DFT results

ωB97M-V/SMD//B3LYP-D4 with no outer waters gives [Ru(C$_6$H$_5$N$_3$)(H$_2$O)$_5$]²⁺(aq) (octahedral, singlet, ligand bound by 1 ring N, protonated at ring N; ligand, in any protonation state: benzotriazole) a Wiberg bond order between ruthenium and the coordinated ring nitrogen of 0.49, a Ru–O$_w$ Wiberg bond index (min) of 0.24 and a max. WBI(Ru–OH2) of 0.30.
ωB97M-V/SMD//B3LYP-D4 with no outer waters gives [Ru(CH$_2$N$_4$)(OH)(H$_2$O)$_4$]²⁺(aq) (octahedral, doublet, ligand bound by 1 ring N, protonated at ring N; ligand, in any protonation state: tetrazolate) a Wiberg bond order between ruthenium and the coordinated ring nitrogen of 0.46, a WBI of the Ru–O(hydroxide) bond of 0.81, a Ru–O$_w$ Wiberg bond index (min) of 0.27 and a max. WBI(Ru–OH2) of 0.37.